PdK2C2 [P-3m1] was studied in r²SCAN, where its shear elastic modulus equals 16 GPa and its Young's modulus equals 42 GPa.
HgMg2Te3 [Cc] was studied in r²SCAN+rVV10, where its shear elastic modulus equals 13 GPa and its Young's modulus equals 35 GPa.